Task: estimate the PBEsol+DMFT result for ZrRhZnIn [F-43m, no. 216].
Answer: calculated band gap 0.00 eV

Q: What does DFT (LDA) give for a neutral vacant gallium site (site 2 of 4) in In2Ga6P7As [Cm, no. 8] (32-atom supercell)?
A: The calculated widest gap near the Fermi level is 0.512 eV and the calculated gap between filled and empty levels is 0.000 eV.

Task: estimate the DFT (r2SCAN) result for a neutral vacant iron site (site 5 of 5) in Fe14AlSi [P4/mmm, no. 123] (relative to the pure elements, supercell of 32 atoms).
Answer: formation energy 1.88 eV

Q: What does rev-vdW-DF2 give for a 2D form of Po2Bi2S [R-3m, no. 166] (1 layer thick)?
A: The calculated smallest direct gap is 0.713 eV.

Q: What does r2SCAN+SOC give for neutral carbon at an interstitial site in TiNbZn2 [P4/mmm, no. 123] (32-atom supercell)?
A: The density of states within about 0.4 eV of the Fermi level is 0.599 states/eV per atom.

Task: estimate the DFT (r2SCAN) result for Te substituting for Al in rhombohedral BiAlO3 [R3c] (1 in 8).
Answer: net spin moment of the cell 1 μB and largest spin moment on one atom 0.168 μB

Task: estimate the hybrid DFT (HSE06) result for lithium replacing boron in wurtzite BP [P63mc, no. 186] (1 in every 24 substituted).
Answer: calculated widest gap near the Fermi level 1.302 eV and calculated gap between filled and empty levels 0.000 eV
Measurements on undoped BP (zinc blende, F-43m) find a band gap of 2.0 eV.

Task: estimate the hybrid DFT (HSE06) result for a neutral nitrogen self-interstitial in Nb2V2CN3 [P3m1, no. 156] (relative to the pure elements, supercell of 32 atoms) (remark: doubtful: it includes the strain energy of another functional's geometry).
Answer: formation energy 3.77 eV